Calculated properties

Ti2CuAl3 (P6_3/mmc) / DFT (PBEsol) / bulk modulus: 126 GPa
Pt2S3Se (P2/m), 2D sheet, 1 layer / r2SCAN+D3(BJ) / ionization potential: 6.37 eV
W4CoCuAl10 (Pmmm), Ge-on-Al substitution (next to 6 Al, 1 Co, 1 Cu and 4 W), 10% Ge / r2SCAN meta-GGA / density of states within about 0.4 eV of the Fermi level: 0.315 states/eV per atom / spin polarisation near the Fermi level: -30.55 % / net spin moment of the cell: 1.701 μB / largest spin moment on one atom: 1.620 μB
PdTe2 (P-3m1) / HSE06 hybrid DFT / density of states within about 0.4 eV of the Fermi level: 0.370 states/eV per atom